First-principles data

At the r²SCAN+U level, CaV<sub>2</sub>O(PO<sub>4</sub>)<sub>2</sub> [Pnma] shows a 1D u<sub>rms</sub>(Ca) at 298 K of 0.097 Å, a 1D u<sub>rms</sub>(V) at 298 K of 0.067 Å, a 1D u<sub>rms</sub>(P) at 298 K of 0.071 Å and a 1D u<sub>rms</sub>(O) at 298 K of 0.097 Å.

According to r2SCAN, CaMg<sub>2</sub>ZnF<sub>8</sub> [Cmmm] has a 1D u<sub>rms</sub>(Ca) at 298 K of 0.091 Å, a 1D u<sub>rms</sub>(Mg) at 298 K of 0.085 Å, a 1D u<sub>rms</sub>(Zn) at 298 K of 0.085 Å and a 1D u<sub>rms</sub>(F) at 298 K of 0.109 Å.

At the r2SCAN level, BaAl<sub>2</sub>Ti<sub>2</sub>O<sub>8</sub> [P-3] shows a 1D u<sub>rms</sub>(Ba) at 298 K of 0.114 Å, a 1D u<sub>rms</sub>(Al) at 298 K of 0.088 Å, a 1D u<sub>rms</sub>(Ti) at 298 K of 0.086 Å and a 1D u<sub>rms</sub>(O) at 298 K of 0.114 Å.

According to r2SCAN, MgPtSc<sub>2</sub>O<sub>6</sub> [R-3] has a 1D u<sub>rms</sub>(Mg) at 298 K of 0.072 Å, a 1D u<sub>rms</sub>(Pt) at 298 K of 0.052 Å, a 1D u<sub>rms</sub>(Sc) at 298 K of 0.068 Å and a 1D u<sub>rms</sub>(O) at 298 K of 0.073 Å.